According to ωB97X-D3(BJ), gaseous Si(NMe2)3(OEt)⁺ (doublet, cation of: tris(dimethylamino)(ethoxy)silane) has a highest Hirshfeld fragment spin population among the dimethylamido ligands of 0.61 and a sum of Hirshfeld atomic spin populations over the ethoxide ligand of 0.00.